Computed values

Calculations on HfTi2Zn3 (space group P4/mmm, No. 123) with PBEsol yield a shear modulus (Hill average) of 51.79 GPa, a Young's modulus (Hill average) of 136.7 GPa, an elastic constant C11 of 151.4 GPa, an elastic constant C12 of 113.3 GPa, an elastic constant C13 of 114.6 GPa and an elastic constant C33 of 152.3 GPa. Calculations on GeMgS2 (space group P4/mmm, No. 123) with PET-MAD-S 1.6 (machine-learned potential) yield a shear modulus (Hill average) of 44.96 GPa, a Young's modulus (Hill average) of 111.0 GPa, an elastic constant C11 of 125.5 GPa, an elastic constant C12 of 55.23 GPa, an elastic constant C13 of 28.43 GPa and an elastic constant C33 of 151.3 GPa. Calculations on Cd5OSe4 (space group I-4m2, No. 119) with MACE-MPA-0 (machine-learned potential) yield a shear modulus (Hill average) of 12.81 GPa, a Young's modulus (Hill average) of 35.15 GPa, an elastic constant C11 of 72.25 GPa, an elastic constant C12 of 28.85 GPa, an elastic constant C13 of 40.45 GPa and an elastic constant C33 of 49.86 GPa. With MEAM (force field), we obtain for Ni4Pt7 (space group P-1, No. 2) a shear modulus (Hill average) of 68.85 GPa, a Young's modulus (Hill average) of 189.1 GPa, a Poisson's ratio (Hill average) of 0.373, a longitudinal speed of sound in a polycrystal of 4.384 km/s, a transverse speed of sound in a polycrystal of 1.973 km/s and an elastic Debye temperature of 277.1 K. With SevenNet-l3i5 (machine-learned potential), we obtain for Pt2TiW (space group Cmmm, No. 65) a shear modulus (Hill average) of 80.30 GPa, a Young's modulus (Hill average) of 218.4 GPa, a Poisson's ratio (Hill average) of 0.360, a longitudinal speed of sound in a polycrystal of 4.686 km/s, a transverse speed of sound in a polycrystal of 2.191 km/s and an elastic Debye temperature of 294.9 K. Calculations on AgNiRhW (space group P4mm, No. 99) with PET-OMat-S (machine-learned potential) yield a shear modulus (Hill average) of 59.62 GPa, a Young's modulus (Hill average) of 162.1 GPa, a Poisson's ratio (Hill average) of 0.359, a longitudinal speed of sound in a polycrystal of 4.580 km/s, a transverse speed of sound in a polycrystal of 2.146 km/s and an elastic Debye temperature of 294.7 K. With MACE-MPA-0 (machine-learned potential), we obtain for Co5Pd2W (space group Fmmm, No. 69) a shear modulus (Hill average) of 92.17 GPa, a Young's modulus (Hill average) of 238.5 GPa, a Poisson's ratio (Hill average) of 0.294, a longitudinal speed of sound in a polycrystal of 5.263 km/s, a transverse speed of sound in a polycrystal of 2.844 km/s and an elastic Debye temperature of 406.2 K. Calculations on L12 Ni3Ti (space group Pm-3m, No. 221) with PET-OMat-S (machine-learned potential) yield a shear modulus (Hill average) of 92.43 GPa, a Young's modulus (Hill average) of 239.2 GPa, an energy relative to the P63/mmc structure of 9.30 meV/atom, a Poisson's ratio (Hill average) of 0.294, a longitudinal speed of sound in a polycrystal of 6.307 km/s and a transverse speed of sound in a polycrystal of 3.405 km/s. With PBEsol, we obtain for Al2SSe2 (space group Cc, No. 9) a shear modulus (Hill average) of 21.81 GPa, a Young's modulus (Hill average) of 53.13 GPa, a Poisson's ratio (Hill average) of 0.218, a longitudinal speed of sound in a polycrystal of 4.200 km/s and a transverse speed of sound in a polycrystal of 2.522 km/s. Calculations on CdLi2S2SiTe2 (space group C2, No. 5) with PET-OMat-S (machine-learned potential) yield a shear modulus (Hill average) of 15.79 GPa, a Young's modulus (Hill average) of 41.11 GPa, a Poisson's ratio (Hill average) of 0.302, a longitudinal speed of sound in a polycrystal of 3.796 km/s, a transverse speed of sound in a polycrystal of 2.022 km/s and an elastic Debye temperature of 228.6 K. Calculations on CsInTe (space group Cmcm, No. 63) with PET-OMat-S (machine-learned potential) yield a shear modulus (Hill average) of 8.16 GPa, a Young's modulus (Hill average) of 20.60 GPa, a Poisson's ratio (Hill average) of 0.262, a longitudinal speed of sound in a polycrystal of 2.327 km/s, a transverse speed of sound in a polycrystal of 1.322 km/s and an elastic Debye temperature of 123.5 K. Calculations on Co2AlSi2 (space group P-3m1) with MACE-MPA-0 (machine-learned potential) yield a shear modulus (Hill average) of 92.89 GPa, a Young's modulus (Hill average) of 238.8 GPa, an elastic constant C11 of 300.7 GPa, an elastic constant C12 of 99.91 GPa, an elastic constant C13 of 115.2 GPa and an elastic constant C33 of 433.6 GPa. With SevenNet-l3i5 (machine-learned potential), we obtain for PdY8 (space group P-62m, No. 189) a shear modulus (Hill average) of 12.42 GPa, a Young's modulus (Hill average) of 34.08 GPa, an elastic constant C11 of 60.06 GPa, an elastic constant C12 of 36.52 GPa, an elastic constant C13 of 35.97 GPa and an elastic constant C33 of 63.63 GPa. With GFN1-xTB (tight binding), we obtain for PbPd7 (space group Fm-3m, No. 225) a shear modulus (Hill average) of 30.25 GPa, a Young's modulus (Hill average) of 84.70 GPa, an elastic constant C11 of 166.7 GPa, an elastic constant C12 of 129.0 GPa, an elastic constant C44 of 41.53 GPa and a Poisson's ratio (Hill average) of 0.400. Calculations on PtCoCu2Al6 (space group P3m1) with EAM (force field) yield a shear modulus (Hill average) of 11.73 GPa, a Young's modulus (Hill average) of 33.69 GPa, an elastic constant C11 of 106.2 GPa, an elastic constant C12 of 97.94 GPa, an elastic constant C13 of 61.12 GPa and an elastic constant C33 of 133.6 GPa. With PBEsol, we obtain for Rb2Ge3Te5 (space group C2/m) a shear modulus (Hill average) of 7.76 GPa, a Young's modulus (Hill average) of 20.43 GPa, a Poisson's ratio (Hill average) of 0.316, a longitudinal speed of sound in a polycrystal of 2.436 km/s, a transverse speed of sound in a polycrystal of 1.263 km/s and an elastic Debye temperature of 128.6 K.